SiCl₂(ads) on a-HfO₂, OH site density 6.7 /nm², coverage 0.84 × 10¹⁴ cm⁻², molecular state | r²SCAN+rVV10 (remark: not checked against measurements; one small patch, and a learned potential made the glass; a bond of the surface opens) | adsorption energy, defined as E(adsorbate/surface) − E(surface) − E(free adsorbate): -2.08 eV
Ru(PhEt)(chd) adsorbed on Ru(0001) precovered with 7.5 NH per nm², 1.59 nm² cell, PhEt: ethylbenzene, chd: 1,3-cyclohexadiene | r²SCAN+rVV10//rev-vdW-DF2 (remark: the same calculation in rev-vdW-DF2 missed its lab check on clean surfaces) | energy of adsorption (negative = exothermic): -1.21 eV
AlMe2Cl adsorbed on β-Si3N4(0001) with 6.0 F and 6.0 NH per nm², coverage 0.67 per nm², intact | r²SCAN+rVV10 (remark: not checked against measurements; counts from the monomer, though the vapour can be largely dimers) | adsorption energy, defined as E(adsorbate/surface) − E(surface) − E(free adsorbate): -0.90 eV
Al(CH3)3 adsorbed on Rh(111) | r²SCAN+rVV10//rev-vdW-DF2 (remark: the same calculation in rev-vdW-DF2 missed its lab check; the slab's lower magnetic state isn't used) | energy of adsorption (negative = exothermic): -2.65 eV | formation energy, ΔE_form, using solid Al, CH₄ gas and H₂ gas as references: -0.47 eV
H₂S adsorbed on hydroxylated α-Al₂O₃(0001), with 5.1 terminal OH and 5.1 bridging OH per nm², coverage 0.73 × 10¹⁴ cm⁻², molecular state | HSE06-D3//r²SCAN+rVV10 (remark: not checked against measurements) | adsorption energy, defined as E(adsorbate/surface) − E(surface) − E(free adsorbate): -0.53 eV
PhEt adsorbed on α-cristobalite SiO2(101) with 4.9 single silanols per nm², coverage 0.61 × 10¹⁴ cm⁻², molecular state | rev-vdW-DF2//r²SCAN+rVV10 (remark: the same calculation in r2SCAN+rVV10 missed its lab check) | adsorption energy, defined as E(adsorbate/surface) − E(surface) − E(free adsorbate): -0.59 eV
Mo(CO)6 adsorbed on Mo(110) precovered with 9.1 NH per nm², 1.75 nm² cell | rev-vdW-DF2 (remark: this method missed its lab check on clean surfaces) | energy of adsorption (negative = exothermic): -3.93 eV | change in adsorption energy relative to the clean surface (positive = weaker binding): 0.76 eV
tricarbonyl(1,3-cyclohexadiene)ruthenium adsorbed on Si(100)-(2×1), with one OH and one H on each dimer, and every OH on the same side of the row, coverage 0.85 × 10¹⁴ cm⁻², molecular state | r²SCAN+rVV10 (remark: not checked against measurements) | adsorption energy, defined as E(adsorbate/surface) − E(surface) − E(free adsorbate): -0.65 eV
MeOH adsorbed on bare monoclinic ZrO2(-111), coverage 0.75 × 10¹⁴ cm⁻², molecular state | RPA+rSE@PBEsol//r²SCAN+rVV10 (remark: not checked against measurements) | adsorption energy, defined as E(adsorbate/surface) − E(surface) − E(free adsorbate): -1.41 eV
HfI₄ adsorbed at the bare (101) facet of anatase-phase TiO₂, coverage 0.86 × 10¹⁴ cm⁻², molecular state | ωB97M-V//r²SCAN+rVV10 (remark: not checked against measurements) | adsorption energy, defined as E(adsorbate/surface) − E(surface) − E(free adsorbate): -2.69 eV